{"formula": "carbon dangling bond with three silicon back bonds near the interface between SiO₂ and the polar surfaces of 4H-SiC", "case": "0.8 Å into the 4H-SiC from interface 2, the C face, (000-1), of 4H-SiC against SiO2, total charge 0, reaction: C-H + H2O → C-OH + H2", "xc": "DFT (r2SCAN)", "remark": "one path at one site in one model; the reactants have a lower arrangement; only H's modes are counted, with one too many at the saddle; not checked against measurements", "ZPE correction to E_a,fwd with ordinary hydrogen (protium) [eV]": -0.182, "forward-barrier shift from zero-point motion with deuterium [eV]": -0.129, "ZPE correction to the reverse activation energy (H) [eV]": 0.108, "zero-point vibrational energy correction to the reverse activation barrier, deuterium isotope [eV]": 0.076, "ΔE_ZPE (reaction, H) [eV]": -0.290, "reaction-energy shift from zero-point motion for ²H [eV]": -0.205}
{"formula": "Ti-alloyed polar Pca2₁ ZrO₂ with Ti on 6.25% of cation sites", "case": "-2% biaxially strained (001) film, disorder represented by a single Zr₃₀Ti₂O₆₄ SQS, concerted polarization flip via Pbcm as the oxygens pass between cations from one side of their plane to the other", "xc": "DFT (r2SCAN)", "remark": "not checked against measurements", "switching barrier E_b [meV per formula unit]": 113.0, "energy difference between the reversed and initial states at fixed dopant positions [meV per formula unit]": 0.1, "½ΔP on switching, c-axis component [μC cm⁻²]": 65.8}